When an N atom (in C8H24N4Ta; bonded to 2 C and Ta) of the adsorbed product of the step O-H* + Ta(NMe2)5 → O-Ta(NMe2)4* + HNMe2 on hydroxylated cubic bixbyite In₂O₃(111) (3.4 bridging OH/nm²) (coverage 0.56 per nm²) is calculated with PBEsol ΔSCF on r²SCAN+rVV10 geometries (remark: its lab check passed, but had no case like this; the product may have lower forms), the binding energy Eb of the nitrogen 1s level with respect to the vacuum level of the surface without adsorbates (calibrated to one measured line) is 403.17 eV.
We ran r²SCAN ΔSCF on r²SCAN+rVV10 geometries on an N atom (in C3H10AlN2O; bonded to H, N and Al; accepting an H bond from N) of the adsorbed product of the step N-AlMe(OiPr)* + N2H4 → N-Al(OiPr)(NHNH2)* + CH4 (earlier: AlMe2(OiPr) monomer binds at N-H and loses Me as CH4) on (10-10)-oriented AlN whose outermost Al atoms each carry one NH₂ and whose outermost N atoms each carry one H (coverage 1.08 per nm²) (remark: its lab check passed, but had no case like this; the product may have lower forms) and found that its binding energy Eb of the nitrogen 1s level with respect to the vacuum level of the surface without adsorbates (calibrated to one measured line) is 402.75 eV, its N 1s BE shift from the substrate signal is 1.89 eV, its initial-state N 1s chemical shift referenced to the substrate signal is 0.85 eV and its N 1s final-state shift vs. the substrate line is 1.04 eV.
We ran PBEsol ΔSCF on r²SCAN+rVV10 geometries on an N atom (in C6H18N3Ta; bonded to 2 C and Ta; one of 3 alike) of the adsorbed product of the step O-H* + O-Ta(NMe2)4* → (O)2Ta(NMe2)3* + HNMe2 (earlier: Ta(NMe2)5 binds at O-H and loses NMe2 as HNMe2) on amorphous Ta2O5 with 4.7 OH per nm² (coverage 0.79 per nm²) (remark: its lab check passed, but had no case like this; one small patch, and a learned potential made the glass; the surface is metastable, as it has a lower form; the product may have lower forms) and found that its binding energy Eb of the nitrogen 1s level with respect to the vacuum level of the surface without adsorbates (calibrated to one measured line) is 403.72 eV.
We ran HSE06 ΔSCF on r²SCAN+rVV10 geometries on a surface N atom (bonded to 3 Si; 2.0 Å below the adsorbate-free surface's top heavy atom; N-Si 1.72 to 1.75 Å) beside reacted InMe3 (split into CH3In (on N) and 2 × CH3 (on Si)) on bare (10-10)-oriented β-Si₃N₄ surface (coverage 0.76 per nm²) (remark: its lab check passed, but had no case like this; other products may be lower) and found that its binding energy Eb of the nitrogen 1s level with respect to the vacuum level of the surface without adsorbates (calibrated to one measured line) is 402.83 eV and its N 1s BE shift from the substrate signal is -0.76 eV.
When an N atom (bonded to 2 C and Ta, and to W of the surface; one of 3 alike) of intact adsorbed Ta(NMe2)5 on clean W(110) (coverage 0.88 per nm²) is calculated with r²SCAN ΔSCF on r²SCAN+rVV10 geometries (remark: its lab check passed, but had no case like this; partly dissociated, with a bond stretched by over 18%; at best metastable, as a reacted form is lower), the N 1s core-level binding energy relative to EF (calibrated against one experimental peak) is 398.54 eV.
We ran HSE06 ΔSCF on r²SCAN+rVV10 geometries on an N atom (in C12H29N3Ta; bonded to 2 C and Ta) of the adsorbed product of the step O-H* + Ta(NtBu)(NEt2)3 → O-Ta(NtBu)(NEt2)2* + HNEt2 on hydroxylated monoclinic HfO₂(001) surface (7.6 bridging OH/nm²) (coverage 0.95 per nm²) (remark: its lab check passed, but had no case like this; the product may have lower forms) and found that its binding energy Eb of the nitrogen 1s level with respect to the vacuum level of the surface without adsorbates (calibrated to one measured line) is 402.58 eV.
When a surface N atom (bonded to 3 H and Ga; donating 2 H bonds to N, donating an H bond to O; 0.1 Å below the adsorbate-free surface's top heavy atom) beside reacted hexafluoroacetylacetone (enol) (split into C5HF6O2 (with no bond to the surface) and H (on N)) on GaN(0001) with three NH₂ and one NH₃ per four outermost Ga atoms, one on each (coverage 0.95 per nm²) is calculated with HSE06 ΔSCF on r²SCAN+rVV10 geometries (remark: its lab check passed, but had no case like this; the slab has an unscreened polarization field; the slab's own field lowers the top's lines by roughly 0.2 eV against the substrate's; other products may be lower), the binding energy Eb of the nitrogen 1s level with respect to the vacuum level of the surface without adsorbates (calibrated to one measured line) is 403.28 eV and the N 1s BE shift from the substrate signal is 2.24 eV.
When an N atom (in C4H12NSi; bonded to 2 C and Si, and to Zn of the surface) of the adsorbed product of the step SiH2(NEt2)2 → SiH2(NEt2)* + NEt2* on bare (10-10) facet of hexagonal wurtzite ZnO (coverage 0.75 per nm²) is calculated with PBEsol ΔSCF on r²SCAN+rVV10 geometries (remark: its lab check passed, but had no case like this; the product may have lower forms), the binding energy Eb of the nitrogen 1s level with respect to the vacuum level of the surface without adsorbates (calibrated to one measured line) is 404.72 eV.
When an N atom (bonded to 2 Si and 2 Ti of the surface) of reacted Co(CO)3(NO) (split into C3CoO3 (on Si and Ti), N (on Si and Ti) and O (on Si and Ti)) on clean C54-TiSi₂(001) (coverage 0.64 per nm²) is calculated with r²SCAN ΔSCF on r²SCAN+rVV10 geometries (remark: its lab check passed, but had no case like this; the thin slab distorts; the surface is metastable, as it has a lower form; other products may be lower), the N 1s core-level binding energy relative to EF (calibrated against one experimental peak) is 396.82 eV.
When an N atom (bonded to 4 Ti at 2.08 to 2.17 Å and 1 Al at 2.09 Å; bonded to the added Al; in the electrode's outer plane) at Al on Ti's site (0.3 Å outside the electrode's outer plane) in a stack of a-Ta₂O₅ between two TiN(001) contacts (5.2 extra O/nm²) is calculated with r²SCAN ΔSCF (remark: atoms' shifts narrowly missed their lab check; one small model of the interface), the N 1s BE (vs. EF, calibrated to one measured line) is 396.24 eV and the N 1s XPS chemical shift from the mean line of the electrode interior in the defect-free stack is -1.02 eV.
We ran PBEsol ΔSCF on r²SCAN geometries on an N atom (bonded to 5 Ta at 2.11 to 2.34 Å and 1 Hf at 2.51 Å; 3.0 Å from the defect's centre; 0.4 Å outside the electrode's outer plane) at H on O's site (1.9 Å into the amorphous HfO2 from the electrode's outer plane) in a stack of a-HfO₂ between two TaN(001) contacts (4.8 extra O/nm²) (remark: atoms' shifts narrowly missed their lab check; one small model of the interface; the stack has a lower, rebuilt form; includes a wider rearrangement of the stack; atoms move off their sites) and found that its N 1s BE (vs. EF, calibrated to one measured line) is 398.03 eV, its N 1s XPS chemical shift from the mean line of the electrode interior in the defect-free stack is -0.27 eV, its ΔE_init(N 1s) relative to the mean binding energy inside the electrode of the defect-free cell is -0.25 eV and its total minus initial-state N 1s core-level shift, both measured from the mean line inside the electrode in the defect-free model is -0.02 eV.
We ran r²SCAN ΔSCF on r²SCAN+rVV10 geometries on an N atom (in C5H9N2, which has no bond to the surface; bonded to 3 C; one of 2 alike) of reacted 1,3-dimethylimidazol-2-ylidene (turned into C5H9N2 (with H from the slab, with no bond to the surface)) on TiO₂(001) (anatase, hydroxylated, terminal OH at 4.7 nm⁻²) (coverage 0.78 per nm²) (remark: the real surface's full reconstruction is left out; other products may be lower) and found that its binding energy Eb of the nitrogen 1s level with respect to the vacuum level of the surface without adsorbates (calibrated to one measured line) is 407.86 eV.